First-principles data

* cubic ZnS, substitutional Bi impurity at the Zn site (BiZn): HSE distance between Bi and its nearest neighbor S in the +1 charge state 2.63 Å, Bi off-site displacement, q = +1 0.12 Å, distance between Bi and its nearest neighbor S in the 0 charge state 2.62 Å, Bi off-site displacement, q = 0 0.73 Å, distance between Bi and its nearest neighbor S in the -1 charge state 2.66 Å, Bi off-site displacement, q = -1 0.92 Å